Computed values

At the PBE0-D3(BJ) on r2SCAN+rVV10 geometries level, one HCl molecule in amorphous porous organosilicate (SiCOH) with a 2:3 molar ratio of methyl groups to silicon (Si27C18O45H54 structural model) (at one cell's lowest site, centred 2.91 Å from the nearest atom of the undisturbed glass, closest contact H to O 1.86 Å) (remark: not checked against measurements; the glass is a bond-switching model) shows a dissolution energy (referenced to the free gas, negative if favorable) of -0.46 eV.

At the LDA level, wurtzite-structure GaN containing 4.17 at.% zinc and 4.17 at.% tin relative to total cations (stress-free, one quasi-random Ga44Zn2Sn2N48 cell, single domain) (remark: not checked against measurements) shows an e33 piezoelectric coefficient of 0.85 C/m2, an e31 piezoelectric coefficient of -0.48 C/m2, an e15 piezoelectric coefficient of -0.33 C/m2 and a piezoelectric stress constant e31,f of a clamped thin film of -0.70 C/m2.

According to r2SCAN, a Ga atom (neighbours O at 1.82, 1.85 and 1.93 Å; H at 1.55 Å; nearest metal In at 3.00 Å; 1.55 Å from the defect) at an O vacancy holding two H (charge 0; as two H on metals; the missing O was bonded to 2 Ga and 1 Zn; nearest metals Ga at 1.9 Å, Zn at 2.1 Å, Ga at 2.2 Å, In at 3.4 Å and Ga at 3.7 Å) in a-InGaZnO4 (low density, 5.24 g/cc) (remark: such values missed their lab check; a learned potential made the glass) has a nuclear quadrupole coupling constant C_Q of ⁷¹Ga of 26.5 MHz and an EFG asymmetry parameter η of 0.76.

According to r2SCAN, an In atom (bonded to 6 O; 3.91 Å from the defect) (the lower in shift of 2 such) at an O vacancy holding two H (charge 0; as two H on metals; the missing O was bonded to 4 In and 1 Zn; nearest metals Zn at 1.7 Å, In at 2.4 Å, In at 2.6 Å, In at 2.7 Å and In at 2.7 Å) in amorphous indium zinc oxide with an atomic In:Zn ratio of 5:1 (remark: not checked against measurements; a learned potential made the glass; with the core hole its sign may differ) has an initial-state chemical shift of the In 1s binding energy from its mean in the defect-free film of -0.32 eV and an initial-state indium 1s core-electron binding energy minus that of the same atom without the defect of -0.16 eV.

At the r2SCAN+rVV10 level, a C atom (bonded to H and 2 C, and to Mo of the surface; C-C 1.44 to 1.46 Å, C-surface Mo 2.46 Å) of intact adsorbed PhSH on bare Mo(110) surface (coverage 0.89 per nm²) (remark: at best metastable, as a reacted form is lower) shows an interatomic distance between bonded C and H atoms of 1.10 Å and a vertical distance above the highest heavy atom of the adsorbate-free surface of 2.1 Å.

According to r2SCAN with half a core hole, an O atom (neighbours Ga at 1.91 Å (which has 4 O), In at 2.16 Å (5 O), In at 2.18 Å (6 O), In at 2.33 Å (6 O); 2.5 Å from the defect) at an O vacancy (charge 0; the missing O was bonded to 3 In and 1 Ga; nearest metals In at 2.1 Å, In at 2.1 Å, Ga at 2.2 Å, In at 2.4 Å and In at 2.6 Å) in amorphous phase of In-Ga-Zn-O with 3:1:1 cation stoichiometry (1 eV broadening, energy scale calibrated to ZnO's measured peak) (remark: not checked against measurements; a learned potential made the glass; it may ionize in a larger cell) has an O K-edge XAS peak cross-section (1st of 4 peaks) of 1.15 Mb, an absolute height of the 2nd of 4 peaks in the oxygen K-edge absorption spectrum of 0.92 Mb, a photoabsorption cross-section σ at the 3rd of 4 O K-edge peaks of 0.86 Mb and a σ_abs at the 4th of 4 O K-edge maxima of 0.45 Mb.

At the rev-vdW-DF2//r2SCAN+rVV10 level, a neutral Al atom on Si's site in Cl-terminated Si(001)-(2×1) (2.36 nm² cell) (remark: r2SCAN+rVV10 missed its lab check) shows a segregation energy from the ninth to the top atomic layer, negative if favourable of -0.72 eV, a ΔE_seg (L9 → L2), <0 favourable of 0.00 eV, a segregation energy from layer 9 to layer 3 (between dimer rows), negative if favorable of -0.21 eV, a segregation energy from the ninth to the third atomic layer (under a dimer row), negative if favourable of 0.11 eV, a segregation energy from the ninth to the fourth atomic layer (between the dimer rows), negative if favourable of -0.14 eV and an energy of the atom in the fourth layer under a dimer row relative to the ninth layer of 0.09 eV.

According to HSE06 on r2SCAN+rVV10 geometries, the perovskite compound SrTiO3 ((001) film at 0% biaxial strain, space group Cc) (remark: not checked against measurements; its symmetry isn't settled) has a calculated band-gap energy of 3.51 eV.

According to HSE06-D3(BJ) on r2SCAN+rVV10 geometries, a bilayer of GaSe-type Ga2SSe (Se-Ga-Ga-S from the bottom) on H-MoTe2 in AbA AbbA stacking (sites lettered from the bottom, anions in capitals, strained to a common lattice) (remark: not checked against measurements) has a dipole potential step (upper vacuum relative to lower vacuum) of -200.1 mV.

According to B2GP-PLYP-D3(BJ)//ωB97X-D3(BJ), the gas-phase dissociative electron attachment e⁻ + AcOEt → CH3CH2OCO + CH3⁻ (parent molecule: ethyl acetate) (remark: not checked against measurements) has a thermodynamic energy threshold E_thr at 0 K of 3.94 eV.

According to r2SCAN+rVV10, one Mo atom on free-standing monolayer 1H-MoSe2 with a vacancy of one Mo and three of its Se neighbours (cut from the upper face) (remark: this method missed its lab check) has a binding energy at the most stable site, relative to the free atom (positive = bound) of 6.43 eV, an E_f at the lowest-energy site (μ_Mo = bulk Mo) of -0.44 eV and an energy at the most stable site relative to an adatom on the pristine sheet of -5.47 eV.

According to PBEsol, the 4-formula-unit perovskite SrTiO3 cell containing 1 Mg and 2 Nb in place of Ti atoms (lowest arrangement found, stress-free, space group P1, pseudocubic axes a ≤ b ≤ c) (remark: not checked against measurements; functionals disagree on how polar it is; omits the quantum motion that keeps real SrTiO3 non-polar; includes local shifts around the defects) has an average polar displacement of Ti along a of 0.025 Å, a mean polar off-centring of titanium along the b axis of 0.077 Å and a mean polar off-centring of titanium along the c axis of 0.089 Å.